Simulation summary

When SnRbF3 [R3c, #161] is calculated with rev-vdW-DF2, the net moment is 0.00 μB per atom.

When ThLa3 [I4/mmm, #139] is calculated with r2SCAN+rVV10, the net moment is 0.00 μB per atom.

We ran HSE06+D3 on TaOCl2 [C2/m, #12] and found that its net moment is 0.00 μB per atom.

When CuBa2Si2P [P3m1, #156] is calculated with r2SCAN+rVV10, the net moment is 0.00 μB per atom.

We ran r2SCAN+rVV10 on B1 LaTe and found that its net moment is 0.00 μB per atom.

When NbInHg2F6 [R3, #146] is calculated with r2SCAN+rVV10, the net moment is 0.00 μB per atom.

When NaGe2N3 [Cmc2_1, #36] is calculated with r2SCAN+rVV10, the net moment is 0.00 μB per atom.

We ran r2SCAN+rVV10 on VK2F7 [Pmmn, #59] and found that its net moment is 0.00 μB per atom.

We ran r²SCAN on SrAl2Si2 [I4/mmm] and found that its net moment is 0.00 μB per atom.

When RhSb3 [Im-3, #204] is calculated with r²SCAN, the net moment is 0.00 μB per atom.

When stibioclaudetite (SbAsO3) [P2_1/c, #14] is calculated with HSE06+D3, the net moment is 0.00 μB per atom.

We ran r2SCAN+rVV10 on CsCl-type NH4Cl [P-43m, #215] and found that its net moment is 0.00 μB per atom.

When RhScO3 [R3c, #161] is calculated with r2SCAN+rVV10, the net moment is 0.00 μB per atom.

We ran HSE06+D3 on wurtz-stannite GaCd2AgSe4 [Pmn2_1, #31] and found that its net moment is 0.00 μB per atom.

When SnNiV [P6_3/mmc, #194] is calculated with r²SCAN, the net moment is 0.00 μB per atom.

We ran r²SCAN on GaTm2Ge2 [P4/mbm, #127] (remark: 4f moments left out) and found that its net moment is 0.00 μB per atom.